Calculated properties

crystal & symmetry & system & method & remark & result \\
\hline
Ga$_2$SeY$_2$(11$\bar{2}$0) surface & #166 & d$_{slab}$ = 8.2 Å & WC & - & DOS within ~0.2 eV of E$_F$ 0.543 states/eV per atom \\
Cs$_2$F$_6$Tc & #164 & neutral vacant F site (VF), 27-atom cell, μ$_i$ = μ$_i$(pure element) & DFT (LDA) & doubtful: it includes the strain energy of another functional's geometry & formation energy 5.06 eV \\